Calculated properties

[rev-vdW-DF2] the reaction MoCl3* → MoCl2* + Cl* on Mo/Si-terminated tetragonal MoSi2(110) (remark: this method missed its lab check; no saddle, and the path may rise further): E_a along the proposed path (from the adsorbed reactant) = 0.07 eV
[r2SCAN+rVV10//rev-vdW-DF2] CH3CH2NHCH3(ads) → CH3CHNHCH3(ads) + H(ads) on NiSi(111) with mixed Ni/Si termination (remark: the same calculation in rev-vdW-DF2 missed its lab check; a much lower path may exist; no saddle was found on the path): E_a along the proposed path (from the adsorbed reactant) = 1.39 eV, E_a,app along the proposed path (gas-phase reactant as reference) = -0.41 eV
[r2SCAN+rVV10//rev-vdW-DF2] reaction Co(tmeda)Cl2* → CoCl2* + tmeda* on Co/Si-terminated CoSi(100), tmeda: tetramethylethylenediamine (remark: the same calculation in rev-vdW-DF2 missed its lab check; the energy of spin polarization is rev-vdW-DF2's; no saddle, and the path may rise further; the slab's lower magnetic state isn't used): E_a along the proposed path (from the adsorbed reactant) = 0.16 eV, E_a,app along the proposed path (gas-phase reactant as reference) = -3.02 eV
[rev-vdW-DF2] dissociation of adsorbed SiI3 into adsorbed SiI2 and an adsorbed I atom on Ni-terminated δ-Ni2Si(100) (axes b < a < c) (remark: this method missed its lab check; no saddle was found on the path): E_a along the proposed path (from the adsorbed reactant) = 0.00 eV